Computed values

[DD-RSH-CAM] 3C-SiC, Pd interstitial defect (remark: a lower state may be missing; less sure for a partly filled d or f shell; this method missed its lab check): transition level ε(1+/2+) measured from the VBM = 0.47 eV, transition level ε(1+/2+) measured down from the CBM = 1.97 eV, transition level ε(0/1+) measured from the VBM = 1.07 eV, transition level ε(0/1+) measured down from the CBM = 1.37 eV
[RPBE//rev-vdW-DF2] MoCp adsorbed on Si-terminated Mo3Si(110) (remark: the same calculation in rev-vdW-DF2 missed its lab check): E_form (ref. Mo(s), CH4(g), H2(g)) = 5.47 eV
[r2SCAN+rVV10] N_O at the 180° domain wall parallel to (100) in the tetragonal phase of PbTiO3, under SrTiO3 epitaxial constraint on a and b, charge state -1, defect at (0.5, 0.5, 0) in paraelectric-cell coordinates, wall area per defect 65 Å² (remark: not checked against measurements; uncorrected for its images' field, which can attract the wall): Eb to the domain wall (positive if attractive) = 0.150 eV, abs(ΔE) between the two domains = 0.001 eV
[r2SCAN+rVV10] hydroxylated α-Al2O3(0001) surface with 15.3 bridging OH groups per nm², band of the bend of OH bonded to two Al (the highest in wavenumber of 3 such; 6 modes per cell) at the reacting site before the step O-H* + HfCl4 → O-HfCl3* + HCl, computational cell 1.4 nm² in area (remark: not checked against measurements): infrared band strength per cell for out-of-plane polarisation = 59 km/mol